Simulation summary

* zirconium iron nitride Zr$_{3}$FeN (Cmcm, No. 63), point defect Co$_{Fe}$, sublattice concentration 1/6: DFT-PBEsol (remark: doubtful) largest single-site spin moment (m$_{max}$) 0.229 Bohr magnetons
* Nd2Fe2O3Se2 (I4/mmm), (100) surface, 3.9 Å film: DFT-r2SCAN largest single-site spin moment (m$_{max}$) 3.249 Bohr magnetons
* A-type Tb$_{2}$O$_{3}$, (0001) facet, thickness t = 5.8 Å: DFT-HSE06 largest single-site spin moment (m$_{max}$) 5.888 Bohr magnetons
* Tl2VF6 (Fm-3m): optB86b-vdW+U largest single-site spin moment (m$_{max}$) 1.119 Bohr magnetons
* LaMnSbO$_{6}$ (P312, No. 149): vdW-DF-cx largest single-site spin moment (m$_{max}$) 2.599 Bohr magnetons
* rubidium gadolinium oxide RbGdO$_{2}$ (R$\bar{3}$m, No. 166), (11$\bar{2}$0) facet, thickness t = 3.5 Å: HISS largest single-site spin moment (m$_{max}$) 6.869 Bohr magnetons
* MoO2 (Fm-3m), (111) surface, 8.5 Å film: DFT (LDA) largest single-site spin moment (m$_{max}$) 1.673 Bohr magnetons
* indium gallium aluminum arsenide InGa$_{5}$AlAs$_{7}$ (R3m, No. 160), neutral point defect V$_{Ga}$ (site 2 of 5), 42 atoms/cell: DFT-PBEsol largest single-site spin moment (m$_{max}$) 0.112 Bohr magnetons
* Ba$_{2}$RuO$_{2}$Se$_{2}$ (C2/m, No. 12), (010) facet, thickness t = 6.0 Å: DFT-PBEsol largest single-site spin moment (m$_{max}$) 1.144 Bohr magnetons
* BeV2O6 (C2), neutral Be interstitial, 36-atom cell: DFT-PBEsol (remark: doubtful: differences from other cells or methods may come from unequal k-meshes, smearings or other settings) largest single-site spin moment (m$_{max}$) 0.593 Bohr magnetons
* calcium rhodium fluoride CaRhF$_{6}$ (R$\bar{3}$, No. 148): DFT-r2SCAN largest single-site spin moment (m$_{max}$) 0.646 Bohr magnetons
* Sr4RuGaO8 (Cmmm): r2SCAN+D3(BJ)-ATM (remark: not the ground state) largest single-site spin moment (m$_{max}$) 1.712 Bohr magnetons
* A-La$_{2}$O$_{3}$, vanadium replacing La, sublattice concentration 1/18: DFT-PBEsol (remark: doubtful) largest single-site spin moment (m$_{max}$) 1.323 Bohr magnetons
* barium calcium iron oxide Ba$_{3}$CaFe$_{2}$O$_{9}$ (P$\bar{3}$m1, No. 164): r2SCAN-L largest single-site spin moment (m$_{max}$) 2.229 Bohr magnetons
* barium tin oxide BaSnO$_{3}$ (Imma, No. 74), point defect Ga$_{Sn}$, sublattice concentration 1/6: DFT-r2SCAN largest single-site spin moment (m$_{max}$) 0.129 Bohr magnetons
* HMnCl$_{3}$ (P$\bar{1}$, No. 2): r2SCAN+rVV10 (remark: not the ground state) largest single-site spin moment (m$_{max}$) 4.535 Bohr magnetons
* CaMnOS (Cmc2$_{1}$, No. 36), (100) facet, thickness t = 3.7 Å: DFT-PBEsol (remark: not the ground state) largest single-site spin moment (m$_{max}$) 3.790 Bohr magnetons
* MgPSe3, Si substituting for P in a sheet, 12.5% Si: DFT-PBEsol largest single-site spin moment (m$_{max}$) 0.060 Bohr magnetons
* Ba$_{2}$CuGe$_{2}$O$_{7}$ (P$\bar{4}$2$_{1}$m, No. 113): r2SCAN+rVV10 largest single-site spin moment (m$_{max}$) 0.695 Bohr magnetons
* MgGeNb2O8 (Cm), Ti substituting for Nb (site 2 of 2), 1 in 8: r2SCAN+D3(BJ)-ATM largest single-site spin moment (m$_{max}$) 0.107 Bohr magnetons
* delafossite AgAlO$_{2}$ (R$\bar{3}$m, No. 166), point defect Ta$_{Ag}$, sublattice concentration 1/7: PBEsol+SOC (remark: doubtful: differences from other cells or methods may come from unequal k-meshes, smearings or other settings) largest single-site spin moment (m$_{max}$) 0.953 Bohr magnetons
* MgMnC2O6 (R-3): r2SCAN+rVV10 largest single-site spin moment (m$_{max}$) 4.442 Bohr magnetons
* cobalt iridium aluminum oxide CoIrAl$_{2}$O$_{8}$ (Immm, No. 71): DFT-HSE06 (remark: doubtful) largest single-site spin moment (m$_{max}$) 0.929 Bohr magnetons
* KGeVCl$_{6}$ (P312, No. 149): TASK largest single-site spin moment (m$_{max}$) 2.223 Bohr magnetons